YbPdCu4 (F-43m), substitutional Ca impurity at the Yb site, 1 out of 4
functional: r2SCAN+SOC
remark: doubtful: the average over energy may be far from the value at the Fermi level itself, and can even change the other way
N(E) within ~0.4 eV of EF: 1.424 states/eV per atom

delafossite PdCoO2
functional: r2SCAN+rVV10
N(E) within ~0.4 eV of EF: 0.175 states/eV per atom

ZrNi2Si2 (I4/mmm), substitutional Li impurity at the Si site, 1 out of 10
functional: DFT-r2SCAN
N(E) within ~0.4 eV of EF: 0.616 states/eV per atom

Ba2CuO3 (Immm), substitutional Hf impurity at the Cu site, 1 out of 5
functional: vdW-DF3-opt2
N(E) within ~0.4 eV of EF: 0.105 states/eV per atom

Cs2IrClBr5 (I4mm), substitutional Fe impurity at the Ir site, 1 out of 4
functional: DFT-PBEsol
N(E) within ~0.4 eV of EF: 0.650 states/eV per atom
near-EF spin polarization: -37.04 %
cell spin magnetic moment: 4.967 Bohr magnetons
largest local magnetic moment (spin contribution): 2.025 Bohr magnetons

Co2AlSi2 (P-3m1), Zr substituting for Al, 1 in 9
functional: optB88-vdW
N(E) within ~0.4 eV of EF: 0.318 states/eV per atom

NbV2C (Cmcm), substitutional Mo impurity at the vanadium site, 1 out of 12
functional: DFT-r2SCAN
N(E) within ~0.4 eV of EF: 0.442 states/eV per atom

Ta4PdIr11 (P4/mmm), middle pair
functional: DFT-r2SCAN
N(E) within ~0.4 eV of EF: 0.364 states/eV per atom

Ba2MgCu2 (P4/mbm), substitutional Mn impurity at the Cu site, Mn doping level: 12.5%
functional: DFT-r2SCAN
N(E) within ~0.4 eV of EF: 0.730 states/eV per atom
near-EF spin polarization: -7.55 %
cell spin magnetic moment: 4.003 Bohr magnetons
largest local magnetic moment (spin contribution): 4.308 Bohr magnetons

ScNiAl (P31m), substitutional Ge impurity at the Al site, 1 out of 9
functional: TM
N(E) within ~0.4 eV of EF: 0.658 states/eV per atom

ordered In0.25Ga0.25Al0.5Sb (P-42m), substitutional Ge impurity at the In site, 1 out of 6
functional: r2SCAN+SOC
N(E) within ~0.4 eV of EF: 0.395 states/eV per atom

IrSn4 (P4/nbm)
functional: LAK
N(E) within ~0.4 eV of EF: 0.319 states/eV per atom

CuGa4Al (I4/mcm), neutral Cu interstitial, 24-atom cell
functional: DFT-PBEsol
N(E) within ~0.4 eV of EF: 0.323 states/eV per atom

FeCoNi4S8 (I-4m2), neutral Co-on-Ni antisite, 28-atom cell
functional: r2SCAN+rVV10
N(E) within ~0.4 eV of EF: 0.496 states/eV per atom

RuCu2Al6 (P-3m1)
functional: WC
N(E) within ~0.4 eV of EF: 0.389 states/eV per atom

AuCu2GaS4 (I-42m), substitutional As impurity at the S site, 1 out of 16
functional: DFT-r2SCAN
N(E) within ~0.4 eV of EF: 0.544 states/eV per atom

TiWN2 (P3m1), neutral vacant Ti site (site 2 of 2), cell size N_atoms = 32
functional: v2-sregTM
N(E) within ~0.4 eV of EF: 0.489 states/eV per atom

TaRhP (Pnma), substitutional Sb impurity at the P site, 1 out of 8
functional: r2SCAN+SOC
N(E) within ~0.4 eV of EF: 0.497 states/eV per atom

TiVNi2Si4 (I4/mmm)
functional: N12
N(E) within ~0.4 eV of EF: 0.630 states/eV per atom

PdAg5 (Cmmm), substitutional Au impurity at the Pd site, 1 out of 6
functional: MS-B86bl
remark: doubtful
N(E) within ~0.4 eV of EF: 0.279 states/eV per atom

SrCa5Pt3Li3 (Cm)
functional: DFT-HSE06
N(E) within ~0.4 eV of EF: 0.464 states/eV per atom
ΔE_mix vs. R3m Sr2PtLi and R3m Ca2PtLi: 0.797 meV/atom

Y2HfN3 (P-3m1), neutral vacant N site (next to 3 Hf and 3 Y), cell size N_atoms = 24
functional: DFT-PBEsol
N(E) within ~0.4 eV of EF: 0.226 states/eV per atom

Ba2CuGa7 (Cmm2), Si substituting for Ga (site 1 of 5), 1 in 21
functional: DFT-HSE06
remark: doubtful
N(E) within ~0.4 eV of EF: 0.284 states/eV per atom

Fe5Co3B8 (Cm)
functional: DFT-PBEsol
N(E) within ~0.4 eV of EF: 0.751 states/eV per atom
near-EF spin polarization: -55.26 %
largest local magnetic moment (spin contribution): 1.076 Bohr magnetons

MgTa3Fe8 (Cm), neutral Fe vacancy (site 2 of 4), 36-atom cell
functional: N12
N(E) within ~0.4 eV of EF: 1.045 states/eV per atom
near-EF spin polarization: -8.20 %
cell spin magnetic moment: 32.62 Bohr magnetons
largest local magnetic moment (spin contribution): 1.682 Bohr magnetons

Ca2Pt4NiGe3 (P-4m2)
functional: DFT-PBEsol
N(E) within ~0.4 eV of EF: 0.604 states/eV per atom

SrMg7Al5 (Cm), neutral Mg on the Al site (12-fold site), cell size N_atoms = 26
functional: DFT-r2SCAN
N(E) within ~0.4 eV of EF: 0.361 states/eV per atom

CaNiAsN (P4/nmm)
functional: DFT-PBEsol
N(E) within ~0.4 eV of EF: 0.371 states/eV per atom

Y2RhNi3Ga4 (C222), substitutional Co impurity at the Ni site (4-fold site), 1 out of 9
functional: DFT-HSE06
N(E) within ~0.4 eV of EF: 0.435 states/eV per atom

Ta3WCu4Al4 (Cm), substitutional Zr impurity at the Ta site (next to 5 Al, 7 Cu, 3 Ta and 1 W), Zr doping level: 16.7%
functional: DFT-HSE06
remark: doubtful: the average over energy may be far from the value at the Fermi level itself, and can even change the other way
N(E) within ~0.4 eV of EF: 0.327 states/eV per atom

Hf5Te8 (C2/m), substitutional I impurity at the Te site (site 1 of 3), 1 out of 16
functional: r2SCAN+rVV10
N(E) within ~0.4 eV of EF: 0.472 states/eV per atom

D0c Pt3Al, substitutional Nb impurity at the Al site, Nb doping level: 25%
functional: r2SCAN+SOC
N(E) within ~0.4 eV of EF: 0.449 states/eV per atom